Simulation summary

the third intermediate in the aqueous cleavage of the Si-N bond of Si(OSiH3)(NH2)2-NHSiH3 (a cluster model of silicon oxynitride) by HF with H3O⁺ (3 further explicit waters, etchant at 1 mol/L, its parts already together, associative path; at this point: adduct) was studied in ωB97M-V/SMD//B3LYP-D4, where its Si-N WBO (bond to leaving group) equals 0.65, its IAO net charge q(Si) of the central atom equals 1.80 e, its leaving N atom charge (IAO) equals -1.17 e and its Wiberg index of the Si–F bond just formed equals 0.50.
Within ωB97M-V/SMD//B3LYP-D4, the first intermediate in the aqueous cleavage of the Si-N bond of SiF3-N(SiH3)2 (a cluster model of silicon nitride) by H3PO4 (3 further explicit waters, etchant at 1 mol/L, associative path; at this point: adduct) is found to have a Si-N WBO (bond to leaving group) of 0.76, an IAO net charge q(Si) of the central atom of 1.95 e, a leaving N atom charge (IAO) of -1.33 e and a Wiberg index of the Si–O bond just formed of 0.61.
Within ωB97M-V/SMD//B3LYP-D4, the second TS of Si-N bond scission by HCl in aqueous solution (SiF₃-N(SiH₃)₂ cluster model of silicon nitride) (3 further explicit waters, etchant at 1 mol/L, its parts already together, associative path; at this point: H transfer) is found to have a Si-N WBO (bond to leaving group) of 0.75, an IAO net charge q(Si) of the central atom of 1.97 e and a leaving N atom charge (IAO) of -1.33 e.
the fourth intermediate in the aqueous cleavage of the Si-N bond of Si(NH2)2F-NHSiH3 (a cluster model of silicon nitride) by HF (2 further explicit waters, etchant at 1 mol/L, associative path; at this point: adduct) was studied in ωB97M-V/SMD//B3LYP-D4, where its Si-N WBO (bond to leaving group) equals 0.42, its IAO net charge q(Si) of the central atom equals 1.84 e, its leaving N atom charge (IAO) equals -0.92 e and its Wiberg index of the Si–O bond just formed equals 0.61.
Within ωB97M-V/SMD//B3LYP-D4, the second intermediate in the aqueous cleavage of the Si-N bond of Si(NH2)2-NH in the ring Si(NH2)2NH(SiH2NH) (a cluster model of silicon nitride) by HF with H3O⁺ (3 further explicit waters, etchant at 1 mol/L, its parts already together, associative path; at this point: adduct) is found to have a Si-N WBO (bond to leaving group) of 0.37, an IAO net charge q(Si) of the central atom of 1.81 e, a leaving N atom charge (IAO) of -0.97 e and a Wiberg index of the Si–F bond just formed of 0.53.
the fifth intermediate in the aqueous cleavage of the Si-N bond of Si(NH2)3-NHSi(OH)3 (a cluster model of silicon nitride) by HF with H3O⁺ (3 further explicit waters, etchant at 1 mol/L, its parts already together, associative path; at this point: adduct) was studied in ωB97M-V/SMD//B3LYP-D4, where its Si-N WBO (bond to leaving group) equals 0.42, its IAO net charge q(Si) of the central atom equals 1.78 e and its leaving N atom charge (IAO) equals -0.95 e.
Within ωB97M-V/SMD//B3LYP-D4, the first transition state in the aqueous cleavage of the Si-N bond of Si(NH2)2F-NHSiH3 (a cluster model of silicon nitride) by F⁻ with NH4⁺ (3 further explicit waters, etchant at 1 mol/L, its parts already together, associative path; at this point: Si-F forms) is found to have a Si-N WBO (bond to leaving group) of 0.76, an IAO net charge q(Si) of the central atom of 1.84 e, a leaving N atom charge (IAO) of -1.20 e and a WBI(Si–F, forming) of 0.12.
Within ωB97M-V/SMD//B3LYP-D4, the second transition state in the aqueous cleavage of the Si-N bond of SiH(NH2)2-NHSiH3 (a cluster model of hydrogen-rich nitride or polysilazane) by HF with H3O⁺ (3 further explicit waters, etchant at 1 mol/L, its parts already together, associative path; at this point: Si-O forms) is found to have a Si-N WBO (bond to leaving group) of 0.77, an IAO net charge q(Si) of the central atom of 1.57 e, a leaving N atom charge (IAO) of -1.20 e and a WBI(Si–O, forming) of 0.06.
Within ωB97M-V/SMD//B3LYP-D4, the fifth intermediate in the aqueous cleavage of the Si-N bond of Si(NH2)F2-N(SiH3)2 (a cluster model of silicon nitride) by water (helped by H3PO4) (3 further explicit waters, etchant at 1 mol/L, associative path; at this point: adduct) is found to have a Si-N WBO (bond to leaving group) of 0.48, an IAO net charge q(Si) of the central atom of 1.93 e, a leaving N atom charge (IAO) of -1.10 e and a Wiberg index of the Si–O bond just formed of 0.83.
the fifth intermediate in the aqueous cleavage of the Si-N bond of Si(NH2)2(OH)-N(SiH3)2 (a cluster model of silicon nitride) by HF with H3O⁺ (3 further explicit waters, etchant at 1 mol/L, its parts already together, associative path; at this point: adduct) was studied in ωB97M-V/SMD//B3LYP-D4, where its Si-N WBO (bond to leaving group) equals 0.44, its IAO net charge q(Si) of the central atom equals 1.80 e, its leaving N atom charge (IAO) equals -1.09 e and its Wiberg index of the Si–F bond just formed equals 0.49.
the third intermediate in the aqueous cleavage of the Si-N bond of Si(NHSiH3)2F-NHSiH3 (a cluster model of silicon nitride) by water (helped by H2PO4⁻) (3 further explicit waters, etchant at 1 mol/L, associative path; at this point: adduct) was studied in ωB97M-V/SMD//B3LYP-D4, where its Si-N WBO (bond to leaving group) equals 0.70, its IAO net charge q(Si) of the central atom equals 1.79 e, its leaving N atom charge (IAO) equals -1.16 e and its Wiberg index of the Si–O bond just formed equals 0.68.
the third transition state in the aqueous cleavage of the Si-N bond of Si(NH2)3-N(CH3)2 (a cluster model of SiCN) by F⁻ (3 further explicit waters, etchant at 1 mol/L, associative path; at this point: Si-N breaks) was studied in ωB97M-V/SMD//B3LYP-D4, where its Si-N WBO (bond to leaving group) equals 0.07, its IAO net charge q(Si) of the central atom equals 1.82 e and its leaving N atom charge (IAO) equals -0.52 e.
Within ωB97M-V/SMD//B3LYP-D4, transition state 1 of the aqueous reaction in which water, aided by H₂SO₄, splits the Si–N bond of the Si nitride model cluster Si(NH₂)₃-NHSiH₃ (3 further explicit waters, etchant at 1 mol/L, its parts already together, associative path; at this point: Si-O forms) is found to have a Si-N WBO (bond to leaving group) of 0.86, an IAO net charge q(Si) of the central atom of 1.77 e, a leaving N atom charge (IAO) of -1.20 e and a WBI(Si–O, forming) of 0.12.
the fourth transition state in the aqueous cleavage of the Si-N bond of Si(NH2)2F-NH2 (a cluster model of silicon nitride) by acid hydrolysis with H3O⁺ (3 further explicit waters, etchant at 1 mol/L, associative path; at this point: Si-O forms) was studied in ωB97M-V/SMD//B3LYP-D4 (remark: the vibrations don't confirm a saddle), where its Si-N WBO (bond to leaving group) equals 0.47, its IAO net charge q(Si) of the central atom equals 1.83 e, its leaving N atom charge (IAO) equals -0.75 e and its WBI(Si–O, forming) equals 0.23.
the second transition state in the aqueous cleavage of the Si-N bond of Si(NH2)2F-N(SiH3)2 (a cluster model of silicon nitride) by acid hydrolysis with H3O⁺ (3 further explicit waters, etchant at 1 mol/L, associative path; at this point: H transfer) was studied in ωB97M-V/SMD//B3LYP-D4, where its Si-N WBO (bond to leaving group) equals 0.73, its IAO net charge q(Si) of the central atom equals 1.82 e and its leaving N atom charge (IAO) equals -1.34 e.
Within ωB97M-V/SMD//B3LYP-D4, the third intermediate in the aqueous cleavage of the Si-N bond of SiF3-N(SiH3)2 (a cluster model of silicon nitride) by HF with HCl (3 further explicit waters, etchant at 1 mol/L, its parts already together, associative path; at this point: adduct) is found to have a Si-N WBO (bond to leaving group) of 0.42, an IAO net charge q(Si) of the central atom of 1.97 e, a leaving N atom charge (IAO) of -1.10 e and a Wiberg index of the Si–O bond just formed of 0.41.
Within ωB97M-V/SMD//B3LYP-D4, the SiH(NH₂)₂–NHSiH₃ molecule in water (before any attack on the bond shown by the dash) is found to have a Si-N WBO (bond to leaving group) of 0.76, an IAO net charge q(Si) of the central atom of 1.52 e, a leaving N atom charge (IAO) of -1.20 e, a HOMO energy level (E_HOMO) of -9.382 eV and a LUMO energy level (E_LUMO, potentially a diffuse state) of 0.957 eV.
the first transition state in the aqueous cleavage of the Si-N bond of Si(OH)3-NH2 (a cluster model of silicon nitride) by water (helped by NH4⁺) (3 further explicit waters, etchant at 1 mol/L, associative path; at this point: Si-O forms and H transfer) was studied in ωB97M-V/SMD//B3LYP-D4, where its Si-N WBO (bond to leaving group) equals 0.44, its IAO net charge q(Si) of the central atom equals 1.85 e, its leaving N atom charge (IAO) equals -0.77 e and its WBI(Si–O, forming) equals 0.35.
Within ωB97M-V/SMD//B3LYP-D4, the first transition state in the aqueous cleavage of the Si-N bond of Si(NH2)3-NHCH3 (a cluster model of SiCN) by H3PO4 (3 further explicit waters, etchant at 1 mol/L, associative path; at this point: Si-O forms and H transfer) is found to have a Si-N WBO (bond to leaving group) of 0.52, an IAO net charge q(Si) of the central atom of 1.75 e, a leaving N atom charge (IAO) of -0.63 e and a WBI(Si–O, forming) of 0.10.
Within ωB97M-V/SMD//B3LYP-D4, the second intermediate in the aqueous cleavage of the Si-N bond of Si(NH2)2F-NHSiH3 (a cluster model of silicon nitride) by H3PO4 (6 further explicit waters, etchant at 1 mol/L, associative path; at this point: adduct) is found to have a Si-N WBO (bond to leaving group) of 0.82, an IAO net charge q(Si) of the central atom of 1.85 e, a leaving N atom charge (IAO) of -1.19 e and a Wiberg index of the Si–O bond just formed of 0.66.
the third intermediate in the aqueous cleavage of the Si-N bond of Si(NHSiH3)3-NH2 (a cluster model of silicon nitride) by water (helped by H2SO4) (3 further explicit waters, etchant at 1 mol/L, its parts already together, associative path; at this point: adduct) was studied in ωB97M-V/SMD//B3LYP-D4, where its Si-N WBO (bond to leaving group) equals 0.42, its IAO net charge q(Si) of the central atom equals 1.73 e, its leaving N atom charge (IAO) equals -0.76 e and its Wiberg index of the Si–O bond just formed equals 0.74.
Within ωB97M-V/SMD//B3LYP-D4, the intermediate for Si-N bond breaking in wet etching of SiCN by aqueous HF₂⁻ (cluster model Si(CH₃)₃-NHSiH₃) (3 further explicit waters, etchant at 1 mol/L, associative path; at this point: adduct) is found to have a Si-N WBO (bond to leaving group) of 0.30, an IAO net charge q(Si) of the central atom of 1.52 e, a leaving N atom charge (IAO) of -0.98 e and a Wiberg index of the Si–F bond just formed of 0.42.
the third intermediate in the aqueous cleavage of the Si-N bond of Si(CH3)(NH2)2-NHSiH3 (a cluster model of SiCN) by HF with H3O⁺ (3 further explicit waters, etchant at 1 mol/L, its parts already together, associative path; at this point: adduct) was studied in ωB97M-V/SMD//B3LYP-D4, where its Si-N WBO (bond to leaving group) equals 0.44, its IAO net charge q(Si) of the central atom equals 1.72 e, its leaving N atom charge (IAO) equals -0.94 e and its Wiberg index of the Si–F bond just formed equals 0.58.
Within ωB97M-V/SMD//B3LYP-D4, the third transition state in the aqueous cleavage of the Si-N bond of Si(OSi(OH)3)(OH)2-NHSiH3 (a cluster model of nitride with silica on it) by HF2⁻ (3 further explicit waters, etchant at 1 mol/L, associative path; at this point: Si-N breaks) is found to have a Si-N WBO (bond to leaving group) of 0.18, an IAO net charge q(Si) of the central atom of 1.95 e and a leaving N atom charge (IAO) of -0.98 e.
Within ωB97M-V/SMD//B3LYP-D4, the intermediate in the aqueous cleavage of the Si-N bond of Si(OH)2-NH in the ring Si(OH)2NH(SiH2NH) (a cluster model of silicon nitride) by F⁻ (3 further explicit waters, etchant at 1 mol/L, associative path; at this point: adduct) is found to have a Si-N WBO (bond to leaving group) of 0.53, an IAO net charge q(Si) of the central atom of 1.82 e, a leaving N atom charge (IAO) of -1.19 e and a Wiberg index of the Si–F bond just formed of 0.48.
the second transition state in the aqueous cleavage of the Si-N bond of Si(OSi(OH)3)(OH)2-NHSiH3 (a cluster model of nitride with silica on it) by HF with H3O⁺ (3 further explicit waters, etchant at 1 mol/L, its parts already together, associative path; at this point: Si-N breaks) was studied in ωB97M-V/SMD//B3LYP-D4, where its Si-N WBO (bond to leaving group) equals 0.19, its IAO net charge q(Si) of the central atom equals 1.95 e and its leaving N atom charge (IAO) equals -0.98 e.
Within ωB97M-V/SMD//B3LYP-D4, the second intermediate in the aqueous cleavage of the Si-N bond of SiF3-N(SiH3)2 (a cluster model of silicon nitride) by HF2⁻ with NH4⁺ (3 further explicit waters, etchant at 1 mol/L, its parts already together, associative path; at this point: adduct) is found to have a Si-N WBO (bond to leaving group) of 0.60, an IAO net charge q(Si) of the central atom of 1.94 e and a leaving N atom charge (IAO) of -1.33 e.
Within ωB97M-V/SMD//B3LYP-D4, the second intermediate in the aqueous cleavage of the Si-N bond of Si(NHSiH3)2F-NHSiH3 (a cluster model of silicon nitride) by two HF (3 further explicit waters, etchant at 1 mol/L, its parts already together, associative path; at this point: adduct) is found to have a Si-N WBO (bond to leaving group) of 0.51, an IAO net charge q(Si) of the central atom of 1.83 e and a leaving N atom charge (IAO) of -0.94 e.
Within ωB97M-V/SMD//B3LYP-D4, the first intermediate in the aqueous cleavage of the Si-N bond of Si(NH2)3-N(CH3)2 (a cluster model of SiCN) by acid hydrolysis with H3O⁺ (3 further explicit waters, etchant at 1 mol/L, associative path; at this point: adduct) is found to have a Si-N WBO (bond to leaving group) of 0.44, an IAO net charge q(Si) of the central atom of 1.70 e, a leaving N atom charge (IAO) of -0.47 e and a Wiberg index of the Si–O bond just formed of 0.37.
Within ωB97M-V/SMD//B3LYP-D4, the second TS of Si-N bond scission by NH₃ in aqueous solution (Si(OH)₃-NHSiH₃ cluster model of silicon nitride) (3 further explicit waters, etchant at 1 mol/L, associative path; at this point: H transfer) is found to have a Si-N WBO (bond to leaving group) of 0.51, an IAO net charge q(Si) of the central atom of 1.83 e and a leaving N atom charge (IAO) of -1.08 e.
the first transition state in the aqueous cleavage of the Si-N bond of Si(NHSiH3)2F-NHSiH3 (a cluster model of silicon nitride) by HF with H3PO4 (3 further explicit waters, etchant at 1 mol/L, its parts already together, associative path; at this point: Si-F forms and H transfer) was studied in ωB97M-V/SMD//B3LYP-D4, where its Si-N WBO (bond to leaving group) equals 0.57, its IAO net charge q(Si) of the central atom equals 1.87 e, its leaving N atom charge (IAO) equals -0.98 e and its WBI(Si–F, forming) equals 0.07.
the sixth transition state in the aqueous cleavage of the Si-N bond of Si(NH2)3-NHSi(CH3)3 (a cluster model of SiCN) by HF with H3O⁺ (3 further explicit waters, etchant at 1 mol/L, its parts already together, associative path; at this point: Si-N breaks) was studied in ωB97M-V/SMD//B3LYP-D4, where its Si-N WBO (bond to leaving group) equals 0.11, its IAO net charge q(Si) of the central atom equals 1.83 e and its leaving N atom charge (IAO) equals -0.99 e.